{"compound": "Zr6Al2P (10-10)", "space_group": "No. 189", "system": "6.5-Å-thick slab", "method": "MACE-MPA-0 (machine-learned potential)", "surface energy per unit area [J m-2]": 1.67}
{"compound": "NbPd (110)", "space_group": "No. 123", "system": "5.9-Å-thick slab", "method": "DFT-LDA", "remark": "doubtful: it includes the strain energy of another functional's geometry", "surface energy per unit area [J m-2]": 2.79}